First-principles data

1. BiSbTe (space group Pnma): HSE06 calculated widest gap near the Fermi level 0.264 eV, calculated gap between filled and empty levels 0.264 eV
2. SnGaCo (space group Ima2): BEEF-vdW energy of formation -0.1 eV per atom
3. RuIrMo6Nb8 (space group Fmmm): r2SCAN density of states within about 0.4 eV of the Fermi level 0.564 states/eV per atom, energy of mixing from Nb4Mo3Ru and Nb4Mo3Ir in the Pmmm structure -1.955 meV/atom
4. Fr2AsCl5 (space group I4mm), neutral Cl vacancy (site 1 of 2), 32-atom cell: r2SCAN+rVV10 calculated widest gap near the Fermi level 1.636 eV, calculated gap between filled and empty levels 1.636 eV
5. SnAgPd4, thin (100)-oriented layer, thickness ≈ 8 Å, indices referred to the ordered cell, Au substituted for the outermost Pd: r2SCAN calculated band gap 0.0 eV
6. Cu5Co2(110) surface (space group I4/mmm), 8.8 Å thin film: MACE-MPA-0 (machine-learned potential) surface energy 1.7 J/m²
7. Mn5Rh (space group P-62m), (10-10) surface, 7.5 Å film: PBEsol (remark: doubtful) net moment 1.1 μB per atom
8. L12 Cu3Au, beryllium-on-gold substitution (BeAu), 1 out of 8: PBEsol (remark: doubtful) density of states within about 0.4 eV of the Fermi level 0.310 states/eV per atom
9. Pt2YBa(110) surface (space group P4/mmm), 10.1 Å thin film: r2SCAN surface energy 0.8 J/m²
10. Hf4O (space group R-3), neutral vacancy on the oxygen sublattice (VO) (site 1 of 2), O-rich limit, 30-atom supercell: SevenNet-0 (machine-learned potential) defect formation energy 5.0 eV
11. WTa2ZrC4, thin (11-20)-oriented layer, ~8 Å thick, outermost Ta replaced by Nb: PBEsol work function 3.8 eV
12. orthorhombic perovskite ZnGeO3(100) surface, 10.1 Å thin film: HSE12s calculated band gap 3.7 eV